Simulation summary

| crystal | system | functional | remark | result |
|---|---|---|---|---|
| a free-standing (110) film of 8 cation layers cut from polar orthorhombic (Pca21) Hf0.5Zr0.5O2 | polar axis c, Hf and Zr in alternate planes, at +1.5% biaxial strain, bare | r2SCAN+rVV10 | not checked against measurements; the k-mesh can miss a band edge | ionisation energy I (mean of top and bottom faces) 5.99 eV; electron affinity χ (two-surface average) 1.88 eV; calculated band-gap energy (counting any surface states) 4.11 eV |
| freestanding (001)-oriented HfO2 thin film 3 cation layers thick, cut from the ferroelectric orthorhombic Pca2_1 phase | polar axis c, with 1 × (OH⁻ added on the positive face and H⁺ added on the negative face) per 26 Å² cell | one-shot HSE06 on r2SCAN+rVV10 orbitals and geometries | not checked against measurements; sensitive to the arrangement of H; the k-mesh can miss a band edge | IE (positive polar face) 6.95 eV; E_vac − E_VBM at the negative polar surface 7.19 eV; E_vac − E_CBM at the positive polar face 2.03 eV; E_ea (negatively polarised face) 2.27 eV; calculated band-gap energy (counting any surface states) 4.92 eV |
| free-standing ZrO2 slab (parent phase: tetragonal P42/nmc, orientation: (110), cation layers: 6) | indexed on a 3.6 × 3.6 × 5.2 Å cell, with 1 HF taken up on each face per 26 Å² cell | one-shot HSE06 on r2SCAN+rVV10 orbitals and geometries | this method missed its lab check; it may have no barrier to the lower form; sensitive to the arrangement of H; only metastable; the k-mesh can miss a band edge | ionisation potential from the bulk valence band maximum averaged over the two faces 8.77 eV |